DFT results

Crystal & Case & Theory & Remark & Result \\
\hline
gaseous CrOCl⁻ & quintet, anion of: chlorooxochromium & ωB97X-D3(BJ) & - & harmonic frequency ω_1 (of 3 modes, lowest first) 119 cm⁻¹; harmonic frequency ω_2 (of 3 modes, lowest first) 329 cm⁻¹; harmonic frequency ω_3 (of 3 modes, lowest first) 873 cm⁻¹ \\
(101)-oriented alpha-cristobalite SiO2 with 4.9 Q3 Si-OH surface sites per nm² & band of the antisymmetric C-H stretch of CH3 bonded to C (2 modes per cell) at the reacting site after the step O-H* + Si(nPr)Cl3 → O-Si(nPr)Cl2* + HCl, 1.6 nm² surface cell & r2SCAN+rVV10 & such values missed their lab check in r2SCAN+rVV10; the product may have lower forms & harmonic vibrational frequency (intensity-weighted average) 3089 cm⁻¹; anharmonic wavenumber estimated from a Morse potential 2962 cm⁻¹; harmonic vibrational frequency upon H-to-D isotopic substitution 2288 cm⁻¹ \\